* Si on C's site near the interface of nitrided SiO2 on the polar faces of 4H-SiC, 0.7 Å into the 4H-SiC from interface 1, the Si face, (0001), of 4H-SiC against nitrided SiO2, at a site bonded to 4 Si: HSE06 hybrid DFT (remark: one site in one model; its rebonding leaves an atom further out short of a bond; this method missed its lab check) isotropic Si-29 hyperfine coupling of the atom with the most spin (charge state +3) -245.3 MHz
* regular Si-Si bond with added OH near the interface of Si4O5N2 on Si(001), 1.0 Å on the silicon side of interface no. 1: HSE06 hybrid DFT (remark: one site in one model; its rebonding leaves an atom further out short of a bond; the defect moves or rebonds away from this site; this method missed its lab check) isotropic Si-29 hyperfine coupling of the atom with the most spin (charge state 0) -100.5 MHz
* Se on Si's site near the interface of pseudomorphic Si0.75Ge0.25 on Si(001), 2.1 Å inside the Si$_{0.75}$Ge$_{0.25}$ layer from interface no. 1, 4-fold Si coordination: HSE06 hybrid DFT (remark: one site in one model; this method missed its lab check) isotropic Si-29 hyperfine coupling of the atom with the most spin (charge state +1) -39.0 MHz